{"compound": "ZrSn3SSe7", "space_group": "P3m1", "method": "PET-OMat-S+D3(BJ) (machine-learned potential)", "bulk elastic modulus [GPa]": 36}
{"compound": "TlGa4AlP6", "space_group": "P3m1", "method": "GFN1-xTB (tight binding)", "second-order elastic constant C44 [GPa]": 28.67, "Voigt-Reuss-Hill Poisson ratio ν_VRH": 0.275, "longitudinal sound velocity vl (polycrystalline) [km/s]": 5.090, "transverse sound velocity vt of the polycrystalline aggregate [km/s]": 2.836, "θD from the mean sound velocity [K]": 327.4}
{"compound": "ordered Hg0.5Zn0.5Te", "space_group": "P-4m2, no. 115", "system": "(001) biaxial strain, ε = -3%", "method": "DFT-r2SCAN", "ΔE vs. the undeformed cell [meV/atom]": 10.35, "direction-averaged in-plane stress σip (positive for tension) [GPa]": -1.742}
{"compound": "Sn6Se2Te3S", "space_group": "C2, no. 5", "method": "DFT-PBEsol", "formation energy per atom [eV per atom]": -0.35}
{"compound": "BaAuSn", "space_group": "Imm2", "method": "r2SCAN+SOC", "remark": "doubtful: it includes the strain energy of another functional's geometry", "formation energy per atom [eV per atom]": -0.81}
{"compound": "RbMgSbI6", "space_group": "P312, no. 149", "method": "DFT-r2SCAN", "formation energy per atom [eV per atom]": -1.11}
{"compound": "CsCuC2", "space_group": "P4/mmm", "system": "on the lattice of RbCuC2", "method": "DFT-PBEsol", "remark": "doubtful", "mean clamped-ion dielectric constant": 4.199, "orientationally averaged refractive index in the long-wavelength limit": 2.049}
{"compound": "Sc6InAgZn4", "space_group": "I4/mmm, no. 139", "method": "MACE-MPA-0 (machine-learned potential)", "VRH shear modulus G [GPa]": 37.27, "polycrystalline Young's modulus (Hill) [GPa]": 93.60, "second-order elastic constant C11 [GPa]": 130.7, "second-order elastic constant C12 [GPa]": 8.39, "second-order elastic constant C13 [GPa]": 52.76, "second-order elastic constant C33 [GPa]": 85.35}
{"compound": "BaGa", "space_group": "R-3m, no. 166", "system": "[11-20] axis strained uniaxially by +3%", "method": "DFT (LDA)", "wavenumber of the lowest-lying optical phonon at the Brillouin zone centre (negative if imaginary) [1/cm]": 32.97}
{"compound": "Ba3SrMg2As4", "space_group": "Cm", "method": "DFT (LDA)", "formation energy per atom [eV per atom]": -1.19}
{"compound": "Zn4CuSi", "space_group": "P4/mmm, no. 123", "method": "DFT-PBEsol", "wavenumber of the lowest-lying optical phonon at the Brillouin zone centre (negative if imaginary) [1/cm]": 73.44, "basal-plane resistivity due to electron-phonon scattering at 300 K [μΩ·cm]": 7.624, "phonon-limited electrical resistivity ρc at 300 K [μΩ·cm]": 8.746, "total EPC strength λ": 0.414, "electron MFP at 300 K [nm]": 13.86}
{"compound": "Mg2PtGaO6", "space_group": "R3, no. 146", "method": "MACE-MPA-0 (machine-learned potential)", "VRH shear modulus G [GPa]": 59.62, "polycrystalline Young's modulus (Hill) [GPa]": 158.6, "second-order elastic constant C11 [GPa]": 250.7, "second-order elastic constant C12 [GPa]": 128.1, "second-order elastic constant C13 [GPa]": 107.5, "second-order elastic constant C33 [GPa]": 219.8}